First-principles data

hexagonal Ge2Sb2Te5, +3.6% [0001]/[1-100] shear strain by HSE06@PBE → theoretical E_gap 0.5 eV [expt.: unstrained Ge2Sb2Te5 (hexagonal, P-3m1): optical gap = 0.5 eV]
monoclinic YLuSi2O7 (C2) by MACE-MPA-0 (machine-learned potential) (remark: without LO-TO splitting) → highest optical phonon frequency at Γ 1039 cm-1
MnNiF4 (Cmmm) by r2SCAN → average electron effective mass 2.46 mₑ
monoclinic WCS (C2/m), under 10 GPa by MS2 → theoretical E_gap 0.0 eV